Within DFT (PBE), a 2D sheet of indium monosulfide is found to have a theoretical bandgap energy of 1.67 eV.
Within HSE06@PBE, Ge2As2Te5 in P-3m1 (-0.5% uniaxial strain along [11-20]) is found to have a theoretical bandgap energy of 0.51 eV.
Nb2ZrHf3N6 in P3m1 was studied in optB88-vdW (remark: doubtful: it includes the strain energy of another functional's geometry), where its heat of formation equals -1.82 eV per atom.
Within DFT (PBEsol), NiTi2HfSi4 in Pm (at 20 GPa) is found to have a DOS at the Fermi level of 0.437 states/eV per atom.
CsLiCuF4 in P4/mmm was studied in r2SCAN meta-GGA, where its theoretical bandgap energy equals 0.00 eV.
Within HSE06 hybrid DFT, Ga2In2SeTe3 in Fmm2 (at 6 GPa) (remark: doubtful: the step to a band edge, which was taken from another method's bands, may not hold here) is found to have a theoretical bandgap energy of 0.00 eV.
Within GFN1-xTB (tight binding), Co3RuSi8 in R-3m (at 6 GPa) is found to have a cell volume per atom of 13.9 Å3/atom.
Within PET-MAD-S 1.6 (machine-learned potential), HgMgSe2 in P6_3mc is found to have a cell volume per atom of 28.0 Å3/atom.
Within HSEsol, Ge2Sb4Se3Te5 in R3m (remark: doubtful: the step to a band edge, which was taken from another method's bands, may not hold here) is found to have a theoretical lowest direct band-gap energy E_dir of 0.269 eV.
ReMo2TiS8 in Imm2 (+0.5% uniaxial strain along [100]) was studied in PBE+D3(BJ), where its cell volume per atom equals 17.3 Å3/atom.
ReLa3O8 in Cmcm (+2.25% shear strain between [010] and [100]) was studied in DFT (PBEsol), where its average nearest-neighbour interatomic distance equals 2.073 angstrom, its shortest Re nearest-neighbour distance equals 1.840 angstrom and its longest Re–X distance (X = first-shell neighbor) equals 1.951 angstrom.
Ga3InN4 in P3m1 (-3% uniaxial strain along [0001]) was studied in mBJ, where its directionally averaged hole effective mass (harmonic mean) equals 0.726 m₀.
Y2HfTiO7 in Cm (-0.5% biaxial strain in the (100) plane) was studied in PET-OMAD-S (machine-learned potential), where its cell volume per atom equals 15.2 Å3/atom.
Within DFT (PBE), Ga3PAs2 in P3m1 (P3m1 order with 17% unlike pairs) is found to have a theoretical lowest direct band-gap energy E_dir of 0.492 eV.
Within DFT (PBEsol), cubic diamond (carbon) (+1.2% biaxial strain in the (001) plane) is found to have a lowest q = 0 optical phonon frequency ν_opt (minus sign if imaginary) of 1280 cm-1.
CoPtGe in F-43m was studied in r²SCAN+rVV10, where its theoretical bandgap energy equals 0.00 eV.
Within PET-OMat-S+D3(BJ) (machine-learned potential), HfPtSe4 in P2/m (-1.5% biaxial strain in the (100) plane) is found to have a total energy per atom referenced to zero strain of 3.407 meV per atom and a ⟨σ∥⟩ (tension positive) of -1.628 GPa.
Within DFT (PBEsol), Pt3Mg2O8 in R-3m is found to have an a-axis lattice constant of 6.029 angstrom, a lattice parameter c of 14.51 angstrom, a crystal density of 8.308 g/cm3, an average nearest-neighbour interatomic distance of 2.034 angstrom, a shortest O nearest-neighbour distance of 2.003 angstrom and a longest O–X distance (X = first-shell neighbor) of 2.222 angstrom.
CsCl-type NiBe was studied in AM05, where its density of states within about 0.2 eV of the Fermi energy equals 0.481 states/eV per atom and its mean Fermi speed equals 4.353 10⁵ m/s.
SnSi2 in P3m1 (-2.4% biaxial strain in the (0001) plane) was studied in DFT (PBE), where its cell volume per atom equals 24.1 Å3/atom.
ZnCdTe2 in P-4m2 was studied in HSE06@PBE, where its theoretical lowest direct band-gap energy E_dir equals 1.691 eV.
Sn4As3 in R-3m (+1.2% uniaxial strain along [1-100]) was studied in DFT (PBEsol) (remark: doubtful), where its density of states within about 0.2 eV of the Fermi energy equals 0.357 states/eV per atom.
SnMnNP in P3m1 (+1% uniaxial strain along [1-100]) was studied in DFT (PBE), where its density of states within about 0.2 eV of the Fermi energy equals 0.497 states/eV per atom, its mean Fermi speed equals 3.202 10⁵ m/s, its degree of spin polarisation around EF equals -21.38 % and its maximum spin magnetic moment on a single atom equals 2.500 μB.
Within SevenNet-l3i5 (machine-learned potential), LiScCu2O4 in P4/mmm is found to have a cell volume per atom of 10.4 Å3/atom.